Computed values

PBEsol (partly with r²SCAN force constants) + T-matrix and Boltzmann transport predicts that Sb on C's site in 4H-SiC (P63mc) (4H polytype, hexagonal (h) C site, charge +1, no free-carrier scattering, 1e20 defects/cm³, 300 K, relaxation-time approximation) (remark: the same calculation in r2SCAN missed its lab check on dopants that give free carriers; the defect's scattering is probably a little low; from a small supercell, whose images affect the defect strongly) has a frequency below which phonons carry 50% of the heat of 2.6 THz and a phonon MFP Λ at κ_cum/κL = 50% of 440 nm.